Simulation summary

Calculations on tetragonal AlCuCo2 in P4/mmm, tetragonal with GGA-PBE yield a bulk modulus of 173 GPa.
Calculations on HfAg3 in Pm-3m (on the lattice of HfRh3) with PET-OMat-S (machine-learned potential) yield a bulk modulus of 302 GPa.
With GGA-PBE, we obtain for cubic SnRbCsI6 in F-43m, cubic a bulk modulus of 8 GPa.
Experimentally, Ru (P63/mmc) has a bulk modulus of 320.8 GPa (300 K). Calculations on Ru in Fm-3m with MACE-MPA-0 (machine-learned potential) yield a bulk modulus of 322 GPa.
With MACE-MPA-0 (machine-learned potential), we obtain for monoclinic Cu7InO4 in C2/m, monoclinic a bulk modulus of 66 GPa.
Calculations on Ag3NiAl4 in R3 with PET-OMat-S (machine-learned potential) yield a bulk modulus of 102 GPa.
With PET-OMat-S (machine-learned potential), we obtain for rhombohedral ordered In0.2Ga0.8Bi in R3m, rhombohedral a bulk modulus of 35 GPa.
With GFN1-xTB (tight binding), we obtain for trigonal ordered AlAs0.75P0.25 in P3m1, trigonal a bulk modulus of 68 GPa.
With GGA-PBEsol, we obtain for WC-type chromium monocarbide a bulk modulus of 372 GPa.
Calculations on Nb4VC2N3 in P-6m2 with MACE-MPA-0 (machine-learned potential) yield a bulk modulus of 356 GPa.
Calculations on rhombohedral Sn3TiS8 in R-3m, rhombohedral with MACE-MPA-0 (machine-learned potential) yield a bulk modulus of 48 GPa.
With GGA-PBE, we obtain for spinel MgIn2O4 in Fd-3m a bulk modulus of 131 GPa.
With MACE-MPA-0 (machine-learned potential), we obtain for rhombohedral Al3Co in R-3m, rhombohedral a bulk modulus of 97 GPa.
With SevenNet-l3i5 (machine-learned potential), we obtain for hexagonal Zn2AgAuMg2 in P-6m2, hexagonal a bulk modulus of 65 GPa.
With r²SCAN, we obtain for orthorhombic FeSbI in Pmn21, orthorhombic a bulk modulus of 71 GPa.
Calculations on pyrite-type MgTe2 in Pa-3 with PET-OMat-S+D3(BJ) (machine-learned potential) yield a bulk modulus of 45 GPa.